{"compound": "a-InGaZnO4 (low density, 5.53 g/cc)", "system": "H on metal at an O vacancy holding one H (charge +1)", "method": "DFT-r2SCAN", "remark": "such values missed their lab check, which had only other elements; a learned potential made the glass; some sites aren't minima in HSE06; some sites include a lasting rearrangement of the glass", "size of the quadrupole coupling C_Q of ²H (mean over the 6 sites where it's bonded to 1 In and 1 Ga) [MHz]": 0.060}
{"compound": "amorphous oxide with a metal composition of In:Ga:Zn = 1:2:1", "system": "H on metal at an O vacancy holding two H (charge 0)", "method": "DFT-r2SCAN", "remark": "such values missed their lab check, which had only other elements; a learned potential made the glass; some sites include a lasting rearrangement of the glass", "absolute ²H quadrupole coupling constant C_Q, averaged over 8 sites [MHz]": 0.058, "min abs(C_Q) for ²H over 8 sites [MHz]": 0.040, "²H C_Q magnitude (max. of 8 sites) [MHz]": 0.079, "standard deviation (1σ) of the magnitude of the ²H quadrupolar coupling constant C_Q over 8 sites [MHz]": 0.014}
{"compound": "amorphous GaZnO_x (Ga/Zn = 5/1)", "system": "H on metal at an O vacancy holding two H (charge 0)", "method": "LAK on r2SCAN geometries", "remark": "such values missed their lab check, which had only other elements; a learned potential made the glass", "absolute ²H quadrupole coupling constant C_Q, averaged over 4 sites [MHz]": 0.083, "min abs(C_Q) for ²H over 4 sites [MHz]": 0.071, "²H C_Q magnitude (max. of 4 sites) [MHz]": 0.094, "standard deviation (1σ) of the magnitude of the ²H quadrupolar coupling constant C_Q over 4 sites [MHz]": 0.012}
{"compound": "amorphous oxide with a metal composition of In:Ga:Zn = 2:1:1", "system": "H on metal at an O vacancy holding one H (charge +1)", "method": "DFT-r2SCAN", "remark": "such values missed their lab check, which had only other elements; a learned potential made the glass; some sites include a lasting rearrangement of the glass", "absolute ²H quadrupole coupling constant C_Q, averaged over 20 sites [MHz]": 0.052, "min abs(C_Q) for ²H over 20 sites [MHz]": 0.021, "²H C_Q magnitude (max. of 20 sites) [MHz]": 0.084, "standard deviation (1σ) of the magnitude of the ²H quadrupolar coupling constant C_Q over 20 sites [MHz]": 0.018, "size of the quadrupole coupling C_Q of ²H (mean over the 3 sites where it's bonded to 1 Ga and 1 Zn) [MHz]": 0.067, "size of the quadrupole coupling C_Q of ²H (mean over the 3 sites where it's bonded to 2 In) [MHz]": 0.044}